First-principles data

Al2O3 on GaN(0001), N atom (bonded to 4 Ga at 1.94 to 2.06 Å; 2.3 Å from the defect's centre; 1.4 Å into the GaN from the interface at the Ga face (0001) of GaN) at interstitial H (charge -1; 2.7 Å into the GaN from the interface at the Ga face (0001) of GaN) in a stack by r²SCAN ΔSCF on HSE06 geometries (remark: atoms' shifts narrowly missed their lab check; one small model of the interface; the glass has partly ordered) => E_B(N 1s) − ⟨E_B⟩(N 1s inside defect-free GaN) -0.48 eV
bare m-ZrO2(-111) surface, N atom (bonded to 2 C and Hf, and to Zr of the surface; one of 2 alike) of intact adsorbed HfCp(NMe2)3, surface coverage 0.75 nm⁻² by r²SCAN ΔSCF on r²SCAN+rVV10 geometries (remark: not checked against measurements) => nitrogen 1s core-electron binding-energy shift relative to N bonded to 2 C and Hf in gaseous HfCp(NMe2)3, averaged over 3 such atoms -0.09 eV, initial-state contribution to the N 1s core-level binding-energy shift relative to N bonded to 2 C and Hf in gaseous HfCp(NMe2)3, averaged over 3 such atoms 1.02 eV, core-hole screening contribution to the nitrogen 1s shift relative to N bonded to 2 C and Hf in gaseous HfCp(NMe2)3, mean of 3 such atoms -1.11 eV
wurtzite GaN in P63mc, K on Ga's site, charge -2, atom: N with 3 Ga at 1.85 to 1.86 Å and 1 K at 2.41 Å, 2.4 Å from the defect by PBEsol ΔSCF on r²SCAN geometries (remark: such values missed their lab check) => N 1s core-level shift relative to the perfect crystal -2.01 eV
Si0.5Ge0.5(100)-(2×1), with one H on each dimer atom, N atom (in C9H17N2Zr; bonded to 2 C and Zr; one of 2 alike) of the adsorbed product of the step Si-H* + ZrCp(NMe2)3 → Si-Zr(C5H5)(NMe2)2* + HNMe2, coverage 0.82 per nm² by PBEsol ΔSCF on r²SCAN+rVV10 geometries (remark: not checked against measurements; one random arrangement of the alloy; the product may have lower forms) => N 1s chemical shift relative to N bonded to 2 C and Zr in gaseous cyclopentadienyltris(dimethylamido)zirconium, averaged over 3 such atoms -0.15 eV
amorphous InGaZnO4 with a surface OH density of 6.9 nm⁻², N atom (in C4H13HfN2O; bonded to 2 C and Hf) of the adsorbed product of the step O-Hf(NMe2)3* + H2O → O-Hf(NMe2)2(OH)* + HNMe2 (earlier: Hf(NMe2)4 binds at O-H and loses NMe2 as HNMe2), surface coverage 0.86 nm⁻² by PBEsol ΔSCF on r²SCAN+rVV10 geometries (remark: not checked against measurements; one small patch, and a learned potential made the glass; the surface is metastable, as it has a lower form; the product may have lower forms) => N 1s XPS chemical shift vs. N bonded to 2 C and one Hf in gaseous tetrakis(dimethylamido)hafnium -0.45 eV
(101) face of alpha-cristobalite SiO2 carrying 4.9 hydroxyls per square nanometre as single silanols, N atom (in C8H12HfNO2; bonded to 2 C and Hf) of the adsorbed product of the step O-Hf(C5H5)(NMe2)2* + HCOOH → O-Hf(C5H5)(NMe2)(O2CH)* + HNMe2 (earlier: HfCp(NMe2)3 binds at O-H and loses NMe2 as HNMe2), surface coverage 0.61 nm⁻² by r²SCAN ΔSCF on r²SCAN+rVV10 geometries (remark: not checked against measurements; the product may have lower forms) => nitrogen 1s core-electron binding-energy shift relative to N bonded to 2 C and Hf in gaseous HfCp(NMe2)3, averaged over 3 such atoms 0.30 eV, initial-state contribution to the N 1s core-level binding-energy shift relative to N bonded to 2 C and Hf in gaseous HfCp(NMe2)3, averaged over 3 such atoms 0.86 eV, core-hole screening contribution to the nitrogen 1s shift relative to N bonded to 2 C and Hf in gaseous HfCp(NMe2)3, mean of 3 such atoms -0.56 eV
hydroxylated wurtzite ZnO(0001), with 5.6 bridging OH per nm², N atom (in C8H24N4Ta; bonded to 2 C and Ta; N-C 1.44 to 1.46 Å, N-Ta 2.10 Å; one of 2 alike) of the adsorbed product of the step O-H* + Ta(NMe2)5 → O-Ta(NMe2)4* + HNMe2, coverage 0.92 per nm² by r²SCAN ΔSCF on r²SCAN+rVV10 geometries (remark: not checked against measurements; the slab has an unscreened polarization field; the product may have lower forms) => ΔBE(N 1s) referenced to N with 2 C neighbors and one Ta neighbor in gaseous Ta(NMe2)5, 5-atom average -2.63 eV, initial-state N 1s binding energy shift vs. N bonded to 2 C and Ta in gas-phase Ta(NMe2)5, mean of 5 such atoms -1.73 eV, ΔE_FS, final-state part of the N 1s CLS referenced to N bound to 2 C and Ta in gaseous Ta(N(CH3)2)5, mean of 5 such atoms -0.90 eV
β-Si3N4(0001) termination carrying 6.0 OH + 6.0 NH per nm², N atom (in C11H24HfN3; bonded to H, 2 C and Hf) of reacted HfCp(NMe2)3 (turned into C11H24HfN3 (with H from the slab, on O)), surface coverage 0.67 nm⁻² by PBEsol ΔSCF on r²SCAN+rVV10 geometries (remark: not checked against measurements; the surface is metastable, as it has a lower form; other products may be lower) => nitrogen 1s core-electron binding-energy shift relative to N bonded to 2 C and Hf in gaseous HfCp(NMe2)3, averaged over 3 such atoms 2.31 eV
rhombohedral AlLaO3 in R-3c, #167, N substituting for O adjacent to Sr substituting for La (N_O–Sr_La), charge +2, atom: N with 2 O at 1.46 to 1.52 Å, 1 Al at 1.83 Å, 1 La at 2.40 Å and 1 Sr at 2.64 Å, part of the defect by HSE06 ΔSCF on r²SCAN geometries (remark: such values missed their lab check) => N 1s XPS chemical shift vs. N on the O site (q = -1) 6.73 eV
Ru(0001) with one fcc-bound H atom per top-layer Ru atom, N atom (in C12H33HfN4, which has no bond to the surface; bonded to H, 2 C and Hf) of reacted Hf(NEtMe)4 (turned into C12H33HfN4 (with H from the slab, with no bond to the surface)), surface coverage 0.63 nm⁻² by PBEsol ΔSCF on r²SCAN+rVV10 geometries (remark: not checked against measurements; other products may be lower; the hole is probably overscreened in this small cell) => core-level N 1s binding-energy shift (relative to N bonded to 2 C and Hf in gaseous Hf(NEtMe)4, after adding the adsorbate-free surface's work function) 2.58 eV
clean Ir(111), N atom (in C8H20N2Si; bonded to H, C and Si, and to Ir of the surface) of reacted SiH2(NHtBu)2 (split into C8H20N2Si (on Ir) and 2 × H (on Ir)), surface coverage 0.63 nm⁻² by RPBE ΔSCF on r²SCAN+rVV10 geometries (remark: not checked against measurements; other products may be lower) => core-level N 1s binding-energy shift (relative to N bonded to H, C and Si in gaseous SiH2(NHtBu)2, after adding the adsorbate-free surface's work function) 0.30 eV
BN in F-43m, Mg on B's site next to interstitial H, charge 0, atom: N with 3 B at 1.50 to 1.51 Å and 1 Mg at 1.82 Å, 1.8 Å from the defect by r²SCAN ΔSCF (remark: such values missed their lab check) => N 1s core-level shift relative to the perfect crystal -1.39 eV, initial-state contribution to the N 1s core-level shift relative to the perfect crystal -1.62 eV, final-state contribution to the N 1s core-level shift relative to the perfect crystal 0.23 eV